We ran r2SCAN+rVV10 on rhombohedral FrIF [No. 166] and found that its enthalpy of formation is -1.88 eV/atom. When tetragonal neptunium tetraboride (NpB4) [No. 127] is calculated with r2SCAN, the enthalpy of formation is -0.60 eV/atom. When CsHg2Sb3 [Cmcm] is calculated with r2SCAN, the enthalpy of formation is -0.16 eV/atom. When cubic Lu3GaN [No. 221] is calculated with PBE, the enthalpy of formation is -0.95 eV/atom. When monoclinic MnCr2SeS3 [No. 8] is calculated with r2SCAN, the enthalpy of formation is -1.01 eV/atom. We ran r2SCAN on monoclinic Ca3C3S [No. 8] and found that its enthalpy of formation is -0.82 eV/atom. We ran r2SCAN on rhombohedral Li2OsNbO6 [No. 146] and found that its enthalpy of formation is -2.13 eV/atom. When tetragonal Rb2KInF6 [No. 87] is calculated with PBE, the enthalpy of formation is -2.73 eV/atom. When tetragonal YCo2Ge2 [No. 139] is calculated with PBE, the enthalpy of formation is -0.61 eV/atom. When (ClO2)OsF6 [Pmmn] is calculated with r2SCAN+rVV10, the enthalpy of formation is -1.35 eV/atom. When tetragonal Cr2SbO6 [No. 136] is calculated with r2SCAN+U, the enthalpy of formation is -2.02 eV/atom. When orthorhombic Co2CrS6 [No. 58] is calculated with PBE, the enthalpy of formation is -0.44 eV/atom.